Computed values

compound & system & functional & remark & A$_{iso}$(¹H) [MHz] & principal hyperfine parameter A$_{ii}$ of ¹H (smallest in magnitude) [MHz] & ¹H hyperfine coupling tensor principal component (intermediate in magnitude) [MHz] & A$_{max}$(¹H) (hyperfine principal value of largest magnitude) [MHz] \\
\hline
amorphous In$_{2}$O$_{3}$ (a-In$_{2}$O$_{3}$) & H atom (neighbours In at 1.92 Å (which has 5 O), In at 2.11 Å (5 O); nearest O at 2.65 and 2.67 Å) at an O vacancy holding one H (charge 0; as H on metal; the missing O was bonded to 4 In; nearest metals In at 2.4 Å, In at 2.5 Å, In at 2.5 Å, In at 2.5 Å and In at 2.6 Å) & HSE06 on r²SCAN geometries & not checked against measurements; a learned potential made the glass; it may ionize in a larger cell; this form is never the stable one in HSE06 & 73 & 70.1 & 70.8 & 78.1 \\
amorphous In-Zn-O with In:Zn = 1:3 & H atom (neighbours Zn at 1.66 Å (which has 3 O), Zn at 1.67 Å (3 O); nearest O at 2.72 and 2.85 Å) at an O vacancy holding one H (charge 0; as H on metal; the missing O was bonded to 4 Zn; nearest metals Zn at 1.9 Å, Zn at 2.1 Å, Zn at 2.1 Å, Zn at 2.7 Å and Zn at 3.3 Å) & HSE06 on r²SCAN geometries & not checked against measurements; a learned potential made the glass; the structure isn't a minimum in HSE06; it may ionize in a larger cell; this form is never the stable one in HSE06 & 6.0 & 5.2 & 5.5 & 7.3 \\
amorphous In-Zn oxide (In:Zn = 2:1) & H atom (neighbours In at 1.81 Å (which has 4 O), In at 2.02 Å (3 O); nearest O at 2.45 and 2.69 Å) at an O vacancy with one H 2.7 Å away (charge 0; as H on metal; the missing O was bonded to 3 In; the metals nearest to the vacant site are In at 1.7 Å, Zn at 2.4 Å, In at 2.5 Å, Zn at 2.5 Å and Zn at 3.2 Å) & LAK on r²SCAN geometries & not checked against measurements; a learned potential made the glass; the structure isn't a minimum in HSE06; it may ionize in a larger cell; this form is never the stable one in HSE06 & 174 & 173 & 174 & 177 \\